DFT results

When AgCd<sub>2</sub>AlTe<sub>4</sub> (No. 121) is calculated with r2SCAN (remark: without LO-TO splitting), the maximum zone-center phonon frequency (no LO-TO splitting) is 298 cm⁻¹. When VZn3 (Fm-3m) is calculated with SevenNet-0 (machine-learned potential) (remark: without LO-TO splitting), the maximum zone-center phonon frequency (no LO-TO splitting) is 176 cm⁻¹. We ran PBEsol on AuIn<sub>4</sub>AlTe<sub>8</sub> (No. 111) (remark: without LO-TO splitting) and found that its maximum zone-center phonon frequency (no LO-TO splitting) is 306 cm⁻¹. We ran HSE12 on LaYCo (No. 71) (under uniaxial strain of +1.6% in the [100] direction) (remark: without LO-TO splitting) and found that its maximum zone-center phonon frequency (no LO-TO splitting) is 182 cm⁻¹.